r²SCAN molecular dynamics gives the recoil ejection of H from the surface of Si(110), with one H on each top Si atom, then modified (added HCl: 2.4 per nm²) (kick along the outward normal to the H atom, which has 1 H-Si bond to the surface and is outermost, 1.25 nm² cell at 0 K) (remark: not checked against measurements) an estimated outward translational energy of the desorbed H atom after a recoil of 4.033 eV of 0.11 eV and an estimated outward translational energy of the desorbed H atom after a recoil of 5.515 eV of 1.67 eV.